Simulation summary

[BEEF-vdW] Zr2WGe2Si4 (space group C222): density of states within about 0.2 eV of the Fermi level = 0.261 states/eV per atom
[HISS] orthorhombic TiNbCN (space group Pmm2, no. 25): calculated band gap = 0.00 eV
[r2SCAN] Ti3Mo2Al (space group P4/mmm): formation energy = -0.25 eV/atom
[r2SCAN] orthorhombic In2AlP3 (space group Cmc2_1, no. 36): density = 4.061 g/cm³, mean distance to the nearest neighbour = 2.429 Å, lattice constant a = 12.18 Å, lattice constant b = 7.036 Å, lattice constant c = 6.670 Å, mean distance from the P site to its first shell of neighbours = 2.372 Å
[SevenNet-0+D3(BJ) (machine-learned potential)] tetragonal Al4PAs2Sb (space group I-4, no. 82): formation energy = -0.37 eV/atom
[AM05] trigonal SrIrRhSe6 (space group P312, no. 149): calculated band gap = 0.00 eV
[PET-OMAD-S (machine-learned potential)] A15 V3Ni: shear modulus (Hill average) = 101.8 GPa, Young's modulus (Hill average) = 261.2 GPa, elastic constant C11 = 367.0 GPa, elastic constant C12 = 117.6 GPa, elastic constant C44 = 88.83 GPa, Poisson's ratio (Hill average) = 0.283
[PET-OMat-S (machine-learned potential)] In2GaN2As (space group P3m1): formation energy = -0.03 eV/atom